| Compound | Space group | Functional | Remark | Result |
|---|---|---|---|---|
| CsN3(110) on top of hexagonal MoTe2(0001), coincidence cell 2 | - | r2SCAN+rVV10 | - | interfacial work of separation 0.158 J m⁻²; shortest film–substrate distance 3.91 Å; interfacial dipole energy -0.478 eV |
| LiC(011)/SnO2(100) junction, coincidence cell 3 | - | r2SCAN+rVV10 with HSE06 band edges | - | valence band step from SnO2 to LiC 0.388 eV; conduction band step from SnO2 to LiC 2.18 eV |
| Xe(111) on top of hexagonal Si3N4(0001), coincidence cell 2 | - | r2SCAN+rVV10 | - | interfacial work of separation 0.286 J m⁻²; shortest film–substrate distance 3.26 Å; interfacial dipole energy -1.23 eV |
| SrGeO3(10-1) on top of PbSe(111) | - | r2SCAN+rVV10 | - | interfacial work of separation 0.403 J m⁻²; shortest film–substrate distance 2.44 Å; interfacial dipole energy 0.309 eV |
| MgBr2 on BiOI | - | r2SCAN+rVV10 | - | adhesion energy 9.84 meV/Å^2; interlayer distance 3.69 Å; interface dipole potential step -0.0588 eV |
| NiGe(011) on a Se(10-10) substrate | - | r2SCAN+rVV10 with HSE06 band edges | this method failed a lab check: a barrier's change between two metals on one substrate | electron barrier height 1.15 eV; hole barrier height 0.424 eV |
| HfS3(001) on top of AgGaTe2(110) | - | r2SCAN+rVV10 | - | interfacial work of separation 0.214 J m⁻²; shortest film–substrate distance 3.59 Å; interfacial dipole energy -0.0353 eV |
| In5P3S3 | No. 25 | r2SCAN+rVV10 | - | crystal density 4.39 g/cm³; formation energy ΔE_cp relative to the most competing phases 42 meV atom⁻¹; cohesive energy 3.51 eV atom⁻¹ |
| Nb3B4(001) on top of AlN(11-20), coincidence cell 2 | - | r2SCAN+rVV10 | - | shortest film–substrate distance 2.24 Å; interfacial dipole energy 0.346 eV |
| TaW | Fd-3m | r²SCAN | - | volume per atom 17 Å3/atom |
| NbGe2(10-10) on top of tetragonal BaTiO3(110) | - | r2SCAN+rVV10 | - | shortest film–substrate distance 1.89 Å; interfacial dipole energy -0.128 eV |
| Ta2Se3(10-1) on top of Au(110) | - | r2SCAN+rVV10 | - | interfacial work of separation 1.03 J m⁻²; shortest film–substrate distance 2.55 Å; contact potential difference -0.487 eV |